Computed values

- Co2PtSi6 (P-3m1): LDA density of states within about 0.2 eV of the Fermi level 0.248 states/eV per atom
- W2TiReS8 (P3m1): PBE+D3(BJ) (remark: doubtful) density of states within about 0.4 eV of the Fermi level 0.300 states/eV per atom, spin polarisation near the Fermi level 12.14 %